With HSE06 on r2SCAN geometries, we obtain for an In atom (bonded to 5 O; 2.64 Å from the defect) at interstitial H (charge -1; as a hydroxyl; nearest metals In at 2.6 Å, In at 2.6 Å, Ga at 2.7 Å, Ga at 2.8 Å and In at 2.8 Å) in amorphous InGaZnO4 of low density (5.24 g/cm³) (remark: such values missed their lab check, which had only other elements; a learned potential made the glass; metals trap two of the electrons, and in HSE06 such forms are almost never as stable as charge +1) a QCC C_Q for In-115 of 259 MHz.